Calculated properties

r2SCAN run on Zr-doped Σ11 (332)[11̄0] symmetric tilt grain boundary in fcc Cu, Cu-site substitution at the loosest site, GB area per solute 1.20 nm² (remark: this method missed its lab check) finished: energy of the segregated solute minus that of the solute on a substitutional site in bulk Cu = -0.85 eV